## zinc blende SiC, interstitial Al, q = +3, without phonon-carrier scattering
HSE06 (partly with r2SCAN force constants) + T-matrix and Boltzmann transport results
remark: the same calculation in r2SCAN missed its lab check on dopants that give free carriers; the defect's scattering is probably a little low; may not be converged in the phonon mesh
lattice thermal conductivity at 300 K (1e17 defects/cm³): 540 W/(m K)
lattice thermal conductivity at 300 K (1e18 defects/cm³): 531 W/(m K)
lattice thermal conductivity at 300 K (1e19 defects/cm³): 467 W/(m K)
lattice thermal conductivity at 300 K (1e20 defects/cm³): 297 W/(m K)
lattice thermal conductivity at 300 K (1e21 defects/cm³): 141 W/(m K)